Task: estimate the harmonic transition-state theory on RPBE//rev-vdW-DF2 result for the reaction Al(EtCp)Cl2* → AlCl2* + (EtCp)* on Al/Ir-terminated IrAl(110).
Answer: log10 k_fwd (s⁻¹) at 200 °C 7.8, log10 k_fwd (s⁻¹) at 300 °C 8.9, log10 k_fwd (s⁻¹) at 400 °C 9.7, log10 of the reverse reaction rate per site in s⁻¹ at unit coverages and 300 °C 4.9 and common logarithm of the reaction probability per molecule striking the surface from the gas at 300 °C -1.1

Task: estimate the DFT-PBEsol result for Ruddlesden–Popper Sr3Ti2O7 [I4/mmm, no. 139] (remark: the same calculation in r2SCAN+rVV10 missed its lab check).
Answer: static εr (at 0 K) 139.0

Q: What does rev-vdW-DF2 give for adsorbed GeH2 on bare Cu(111) (coverage 1.14 per nm², intact) (remark: at best metastable, as a reacted form is lower in r2SCAN+rVV10)?
A: The d_min(Ge_ads-Cu_surf) is 2.44 Å.

Task: estimate the r2SCAN molecular dynamics result for the recoil ejection of Si from the surface of bare Si(100), with buckled dimers (p(2×2)) (kick 50° from the outward normal at a random open azimuth to the Si atom, which has 3 Si-Si bonds to the surface and is outermost, 1.18 nm² cell at 0 K) (remark: not checked against measurements).
Answer: estimated outward kinetic energy of the ejected Si atom after a recoil of 14.27 eV 0.04 eV

Q: What does DFT-PBEsol give for a 6-atom silver cluster supported on hydroxylated α-Al2O3(0001) bearing 15.3 bridging OH per square nanometre (lowest form found, unreacted with the surface) (remark: the same calculation in r2SCAN+rVV10 missed its lab check; the flat form isn't level)?
A: The Eb/n relative to isolated adatoms (positive = attractive) is 1.38 eV, the dissociation energy for loss of one atom as an isolated adatom is 2.11 eV, the ΔE per atom relative to bulk metal is 1.26 eV, the per-atom atomisation energy of the adsorbed cluster into gas-phase atoms, leaving the clean slab is 1.83 eV, the energy cost of dividing into two surface-bound clusters with 4 and 2 atoms is 1.56 eV and the energy cost of dividing into two surface-bound clusters with 3 and 3 atoms is 2.56 eV.

Task: estimate the ωB97M-V//ωB97X-D3(BJ) result for the gas-phase dissociation CF2Cl2⁻ (much stretched) → CF2Cl⁻ + Cl (remark: not checked against measurements).
Answer: dissociation energy (T = 0 K) 2.05 eV

Task: estimate the DFT-HSE06 result for a vacancy of C next to interstitial H in C [Fd-3m] (charge 0, spin 3/2, about C3v symmetry, nucleus: H with 1 C at 1.12 Å, part of the defect, 1.95 Å from the atom with the most spin) (remark: a state with opposed spins is lower; not HSE06's ground state).
Answer: weakest principal component of the ¹H hyperfine interaction -6.31 MHz, median-magnitude eigenvalue of A(¹H) -6.31 MHz and ¹H A-tensor principal component of greatest magnitude 15.0 MHz

Task: estimate the harmonic transition-state theory on rev-vdW-DF2 result for transfer of C2H5 from adsorbed Ru(C2H5) to the Ru(10-15) surface, leaving a Ru adatom (remark: this method missed its lab check on barriers).
Answer: log10 k_fwd (s⁻¹) at 200 °C 7.9, log10 k_fwd (s⁻¹) at 300 °C 8.9, log10 k_fwd (s⁻¹) at 400 °C 9.5 and log10 of the reverse reaction rate per site in s⁻¹ at unit coverages and 300 °C 9.5

Q: What does LAK on r2SCAN geometries give for an O atom (of a hydroxyl; neighbours Zn at 2.14 Å (which has 4 O), In at 2.20 Å (6 O), In at 2.40 Å (6 O); H at 1.002 Å; 1.0 Å from the defect) at interstitial H (charge -1; as a hydroxyl; nearest metals In at 2.2 Å, Zn at 2.4 Å, Zn at 2.5 Å, In at 2.5 Å and In at 2.9 Å) in a-In–Ga–Zn–O with cation ratio In:Ga:Zn = 5:1:6 (remark: such values missed their lab check; a learned potential made the glass; metals trap two of the electrons, and in HSE06 such forms are almost never as stable as charge +1; includes a lasting rearrangement of the glass)?
A: The ¹⁷O quadrupolar coupling constant C_Q is -4.49 MHz and the quadrupole asymmetry parameter η is 0.36.

Q: What does DFT-r2SCAN give for sulfur incorporated on nickel sites at the Σ9 symmetric tilt GB (plane (221), rotation axis [1-10]) in CsCl-type NiAl (1.35 solute atoms per nm²) (remark: not checked against measurements; a lower structure may exist)?
A: The segregation energy relative to the equivalent site in bulk NiAl (negative if bound), most stable site is -1.28 eV.

Task: estimate the optB88-vdW on rev-vdW-DF2 geometries result for an ordered monolayer of the sulfonic acid C4H10O3S (R-SO3H → RSO3* + H*, R = butyl, H* on a surface anion) on bare monoclinic HfO2(-111) (remark: not checked against measurements; a small difference, which magnifies errors).
Answer: energy change per molecule added on taking the packing density from 2.29 to 4.58 per nm² (negative if energy is released) -2.0 eV

Q: What does HSE06//r2SCAN+rVV10 give for bare monoclinic ZrO2(001) (remark: the surface is metastable, as it has a lower form; a thin slab's edges, which may be those of its other face)?
A: The vacuum-aligned VBM energy is -8.05 eV and the absolute CBM position (vacuum level at 0) is -2.99 eV.

Task: estimate the transition-state theory on r2SCAN+rVV10 result for the reaction Si-O + NH3 → Si-NH2 + H-O of one molecule with one Si-O bond in amorphous SiO2 (at one 1.65 Å bond picked for a low transition state and for a low product, with the attacked Si bonded to 4 O, and the leaving O to 2 Si at an angle of 157° to the bond) (remark: not checked against measurements; a learned potential made the glass; no tunnelling or back reaction).
Answer: log10 of the attempt frequency in s⁻¹ at 900 °C, including the zero-point energy factor 13.3

Task: estimate the r2SCAN+rVV10 with HSE06 band edges result for Ge_B in h-BN (in the growth that favours it most, with chemical potentials relative to the elements of 0 eV for Ge and -1.77 eV for B) (remark: not converged with the cell's size; not checked against measurements).
Answer: charge-state +1 formation energy (EF at the VB maximum) 1.17 eV, charge-state 0 formation energy (EF at the VB maximum) 3.92 eV, charge-state -1 formation energy (EF at the VB maximum) 7.10 eV and defect formation enthalpy with the Fermi energy at midgap 3.92 eV

Task: estimate the rev-vdW-DF2 result for the sublimation 1/8 Li8(OtBu)8(s) → LiC4H9O(g) (molecular crystal, space group I-4, 1 formula unit per primitive cell) (remark: this method missed its lab check on differences between like compounds; the crystal's structure is less sure, from a coarse mesh).
Answer: change in zero-point vibrational energy (ZPVE) upon sublimation -5.4 kJ/mol

Task: estimate the transition-state theory on optB88-vdW//r2SCAN+rVV10 result for the reaction Ru(tmm)(CO)3 → C7H5O3Ru* + H* (by C-H scission; Ru(tmm)(CO)3 = tricarbonyl(trimethylenemethane)ruthenium) at a full inhibitor layer of 3-hexyne (bound by hexyne → C6H9* + ½ H2; 3.4 per nm²), less one molecule per cell, on clean Co(0001) (1.47 nm² cell, gas at 10 Pa) (remark: not checked against measurements; an unconfirmed saddle; the reference layer relaxed to a lower form; with estimated vibrations).
Answer: Arrhenius activation energy of the reaction from the adsorbed state at 250 °C 0.79 eV, log10 of the rate constant from the adsorbed state in s⁻¹ at 250 °C 5.5, log10 of the backward rate constant (s⁻¹) at 250 °C 9.9 and log10 of the reaction probability at 250 °C -4.6

Q: What does harmonic transition-state theory on optB88-vdW//rev-vdW-DF2 give for the reaction SiBr(CH3)3* → Si(CH3)3* + Br* on Mo(110) (remark: the same calculation in rev-vdW-DF2 missed its lab check on barriers)?
A: The log10 k_fwd (s⁻¹) at 200 °C is 9.3, the log10 k_fwd (s⁻¹) at 300 °C is 9.8, the log10 k_fwd (s⁻¹) at 400 °C is 10.2, the log10 of the reverse reaction rate per site in s⁻¹ at unit coverages and 300 °C is -3.0 and the common logarithm of the reaction probability per molecule striking the surface from the gas at 300 °C is 0.0.

Q: What does DFT-r2SCAN give for IrO2 [P42/mnm, no. 136] (rutile-type structure, in tension along [100], other stresses relaxed) (remark: run without spin, though a magnetic state lies lower at the highest stress)?
A: The volumetric strain at a tensile strain of 1% is 0.1 %, the volumetric strain at a tensile strain of 2.5% is 0.3 %, the volumetric strain at a tensile strain of 5% is 0.4 %, the volumetric strain at a tensile strain of 7.5% is 0.5 %, the volumetric strain at a tensile strain of 10% is 0.5 % and the volumetric strain at a tensile strain of 12.5% is 0.5 %.

Task: estimate the DFT-HSE06 result for monoclinic (P21/c) ZrO2 with La on 12.5% of cation sites and F on 6.25% of anion sites (stress-free, one quasi-random Zr28La4O60F4 cell) (remark: not checked against measurements).
Answer: average high-frequency dielectric constant ε∞ 4.32

Q: What does LAK on r2SCAN geometries give for a Ga atom (bonded to 4 O; 3.48 Å from the defect) at interstitial H (charge +1; as a hydroxyl; nearest metals Zn at 2.3 Å, Ga at 2.4 Å, In at 2.5 Å, In at 2.8 Å and Zn at 3.0 Å) in a-InGaZnO4 (cooling rate 3 K/ps) (remark: such values missed their lab check; a learned potential made the glass; includes a lasting rearrangement of the glass)?
A: The ⁷¹Ga quadrupole coupling constant (C_Q) is 6.9 MHz.

Q: What does DFT-r2SCAN give for Nb2N [P-31m, no. 162]?
A: The unrelaxed bulk modulus (homogeneous strain, fixed internal coordinates) is 272 GPa.

Task: estimate the ωB97M-V//ωB97X-D3(BJ) result for I⁻ formation from gaseous BI2 by electron-induced ion-pair dissociation, leaving BI⁺ (remark: not checked against measurements).
Answer: thermochemical reaction threshold ΔE(0 K) 8.34 eV

Task: estimate the DFT-PBEsol result for P substituting for Ru at the Σ3 (112)[1-10] symmetric tilt grain boundary in CsCl-type RuAl (one solute atom per 0.87 nm²) (remark: not checked against measurements).
Answer: Rice-Wang strengthening energy per solute atom (positive = strengthening, negative = embrittling), solute in its most stable site on either fracture surface -3.29 eV

Q: What does DFT-r2SCAN give for Si on C's site next to a vacancy of C in 4H-SiC [P63mc] (4H polytype, charge +2, C1 symmetry, local vibrational mode: the highest of 2, in a phonon gap) (remark: its lab check passed, but had no case like this)?
A: The ²⁸Si→³⁰Si isotope shift of the harmonic frequency for the defect's Si atom is -9.9 1/cm.